Calculated properties

Measurements on unstrained RbI (rocksalt, Fm-3m) find a band gap of 6.1 eV. DFT (PBEsol) predicts that rubidium iodide (RbI) (Fm-3m) (in the RbBr lattice) has a theoretical electronic band gap of 4.0 eV.

RPBE gives Li2AgSb (Fm-3m) a density of states within about 0.2 eV of the Fermi energy of 0.291 states/eV per atom and a mean carrier speed at the Fermi energy of 5.893 10⁵ m/s.